Computed values

When rhombohedral AlCaGa<sub>2</sub>Pd<sub>4</sub> (R-3m, no. 166) is calculated with DFT (PBEsol), the density of states within about 0.2 eV of the Fermi level is 0.382 states/eV per atom.
We ran HSE06 hybrid DFT on a (110)-oriented slab of GdHg (around 13 angstroms thick, outermost gadolinium swapped out for lutetium) and found that its density of states within about 0.2 eV of the Fermi level is 0.659 states/eV per atom, its spin polarisation near the Fermi level is 11.18 % and its largest spin moment on one atom is 7.424 μB.
We ran DFT (PBEsol) on a (110)-oriented slab of Al<sub>5</sub>Co<sub>2</sub>Ir<sub>2</sub>Ni (approximately 8 Å in thickness, {101}-oriented in the parent tetragonal frame, silver in place of the outermost aluminum) and found that its density of states within about 0.2 eV of the Fermi level is 0.562 states/eV per atom, its spin polarisation near the Fermi level is -16.51 % and its largest spin moment on one atom is 1.143 μB.
When the (010) surface of orthorhombic CHf<sub>3</sub>N<sub>2</sub>Nb (Imm2, no. 44) (11.3-Å-thick slab) is calculated with r2SCAN+SOC, the density of states within about 0.2 eV of the Fermi level is 0.450 states/eV per atom.
When the (010) surface of SrPtIn (Pnma) (6.8 Å film) is calculated with DFT (PBEsol), the density of states within about 0.2 eV of the Fermi level is 0.516 states/eV per atom.
When the (100) surface of tetragonal Co<sub>3</sub>Mn<sub>4</sub>Rh (I4/mmm, no. 139) (10.1-Å-thick slab) is calculated with HSE06 hybrid DFT, the density of states within about 0.2 eV of the Fermi level is 0.332 states/eV per atom, the spin polarisation near the Fermi level is -22.76 % and the largest spin moment on one atom is 4.049 μB.
When a (010)-oriented slab of AsAuTe (thickness t ≈ 8 Å (ordered-cell indices), Bi substitution at the outermost As sites) is calculated with rVV10, the density of states within about 0.2 eV of the Fermi level is 0.409 states/eV per atom.
When the (100) surface of orthorhombic Mo<sub>2</sub>NbW (Immm, no. 71) (9.5-Å-thick slab) is calculated with r2SCAN+SOC, the density of states within about 0.2 eV of the Fermi level is 0.900 states/eV per atom.
When a (110)-oriented slab of RuV (around 8 angstroms thick, outermost ruthenium swapped out for copper) is calculated with DFT (PBEsol), the density of states within about 0.2 eV of the Fermi level is 1.128 states/eV per atom, the spin polarisation near the Fermi level is 31.27 % and the largest spin moment on one atom is 1.711 μB.
When Sc2N (R-3m) is calculated with HSE06 hybrid DFT, the density of states within about 0.2 eV of the Fermi level is 0.575 states/eV per atom.
When tetragonal CaMgY<sub>2</sub> (P4/mmm, no. 123) is calculated with DFT (PBEsol), the density of states within about 0.2 eV of the Fermi level is 1.120 states/eV per atom, the mean Fermi velocity is 1.878 10⁵ m/s, the shear modulus (Hill average) is 21.10 GPa, the Young's modulus (Hill average) is 52.09 GPa, the elastic constant C11 is 55.53 GPa and the elastic constant C12 is 24.45 GPa.
We ran HSE06 hybrid DFT on the (11-20) surface of hexagonal C<sub>2</sub>GaGeHf<sub>4</sub> (P-6m2, no. 187) (6.5-Å-thick slab) and found that its density of states within about 0.2 eV of the Fermi level is 0.474 states/eV per atom.